DFT results

| Compound | Symmetry | Functional | Bulk modulus [GPa] |
|---|---|---|---|
| MgScGaO4 | R3m | SevenNet-0 (machine-learned potential) | 149 |
| AlIn3N4 | P-43m | DFT-PBEsol | 150 |
| Al1 As1 In3 Sb3 | R3m, No. 160 | DFT-PBEsol | 47 |
| Hf1 O4 Sn1 | Pmn21, No. 31 | DFT-PBEsol | 206 |